At the DFT (PBEsol) level, interstitial Si in zinc-blende GaAs in F-43m (in the lowest form on its migration path) (remark: the same calculation in r2SCAN missed its lab check) shows a lowest principal value of the elastic dipole (positive if it expands the crystal) (charge +2, Fermi level at the valence band top) of 7.8 eV, a middle principal value of the elastic dipole (positive if it expands the crystal) (charge +2, Fermi level at the valence band top) of 9.0 eV and a highest principal value of the elastic dipole (positive if it expands the crystal) (charge +2, Fermi level at the valence band top) of 9.0 eV.
At the HSE06 hybrid DFT level, one F atom replacing one O atom in amorphous Ga-Zn oxide (Ga:Zn atomic ratio 1:2) (oxygen site, original nearest neighbors: Ga 1.85 Å, Zn 1.97 Å, Zn 2.02 Å, Zn 2.12 Å) (remark: a learned potential made the glass; not checked against measurements; one site in one model) shows a reaction energy of filling the O vacancy (negative if favourable) (from ½F2, charge 0 when empty and +1 when filled, Fermi level at the conduction band minimum) of -4.29 eV and a reaction energy of filling the O vacancy (negative if favourable) (from ½F2, charge +2 when empty and +1 when filled, Fermi level at the conduction band minimum) of -4.91 eV.
At the PBEsol ΔSCF on r²SCAN+rVV10 geometries level, a Si atom (in ClH2Si; bonded to 2 H and Cl, and to 3 Mo of the surface) of the adsorbed product of the step SiH2Cl2 → SiH2Cl* + Cl* on bare Mo(110) (coverage 0.89 per nm²) (remark: not checked against measurements; the product may have lower forms) shows a core-level Si 2p3/2 binding-energy shift (relative to Si bonded to 2 H and 2 Cl in gaseous SiH2Cl2, after adding the adsorbate-free surface's work function) of -3.59 eV.
According to HSE06 (partly with r²SCAN force constants) + T-matrix and Boltzmann transport, a Mo dopant on a Sn site in rutile stannic oxide (BTE-RTA, T = 300 K, q = +2, n$_{def}$ = 1e20 cm⁻³, carrier-phonon scattering not included) (remark: the same calculation in r2SCAN missed its lab check on dopants that give free carriers; the defect's scattering is probably a little low; the change in the bonds probably reaches beyond the atoms calculated) has a phonon frequency (below which 50% of the heat is carried) of 2.7 THz and a phonon mean free path (below which 50% of the heat is carried) of 66 nm.
According to ωB97M-V//PBE0-D3(BJ), the gas-phase reaction Ru(Me-amd)2(CO)2 + NH3 → Ru(NH2)(Me-amd)(CO)2 + HMe-amd (Me-amd: N,N'-dimethylacetamidinato) (remark: not checked against measurements) has a reaction enthalpy at 298 K of 123.0 kJ/mol, a Gibbs energy of reaction at 298 K and 1 bar of 109 kJ/mol, a Gibbs energy of reaction at 500 K and 1 bar of 97 kJ/mol and a Gibbs energy of reaction at 700 K and 1 bar of 85 kJ/mol.
At the RPBE//r²SCAN+rVV10 level, the etch reaction AgCl(s) + HNMe2(g) → Ag(NMe2)(g) + HCl(g) of solid AgCl in Fm-3m (remark: only r2SCAN+rVV10 has a lab check's verdict) shows an overall reaction energy per atom removed of 2.60 eV.
At the rev-vdW-DF2 level, the reaction Co(tmeda)* → Co* + tmeda* on Co(0001) (tmeda: tetramethylethylenediamine) (remark: this method puts whole depositions too far uphill) shows a reaction energy (each species adsorbed separately) of 0.79 eV.
At the r2SCAN meta-GGA level, non-polar orthorhombic (Pbcn) HfO2 with Ce on 12.5% of the cation sites, with the dopants filling adjacent cation planes in turn, normal to the polar phase's b axis (stress-free, Hf28Ce4O64 cell) shows a shortest edge of the pseudocubic cell of 4.985 Å, a middle edge of the pseudocubic cell of 5.255 Å and a longest edge of the pseudocubic cell of 5.723 Å.